## monoclinic HfO2 (P21/c), F on O's site next to In on Hf's site, in its lowest form at each charge
DD-r²SCAN results
remark: not checked against measurements
minimum principal component of the elastic dipole tensor for q = 0 (positive = expansive): 1.4 eV
intermediate eigenvalue of the elastic dipole tensor in charge state 0 (positive for lattice expansion): 3.6 eV
maximum eigenvalue of the elastic dipole tensor P_ij for q = 0 (positive = expansive): 6.2 eV